We ran a mean-field microkinetic model on rev-vdW-DF2 (worse than guessing on published processes) on Ru grown by thermal ALD on Ru(10-15) with the Ru(cymene)(chd)/O2/H2 sequence (doses: 10 Pa for 2 s then 100 Pa for 10 s then 100 Pa for 10 s, with 5 s purges, chd: 1,3-cyclohexadiene, cymene: p-cymene) (remark: this model missed its lab check; every site acts as a step edge in the model; the precursor already loosens a ligand as it lands; the model has no sink for the precursor's carbon, so any that stays limits growth; by-products leave only because the model's crowding weakens their binding; self-limited growth; growth that counts as self-limited may still rise with the dose) and found that its net Ru deposition per ALD cycle at 400 °C is 1.9 atoms/nm².